Calculated properties

DFT-r2SCAN gives AlCu<sub>2</sub>GaO<sub>4</sub> (P-6m2) (2 + 2 superlattice) (remark: doubtful) a directional harmonic mean hole mass ⟨1/m<sub>h</sub>*⟩⁻¹ of 1.709 m_e. DFT-PBEsol gives Ca<sub>2</sub>Ni<sub>2</sub>Zn (Immm) (-0.8% biaxial strain in the (100) plane) a calculated VBM–CBM gap of 0.00 eV.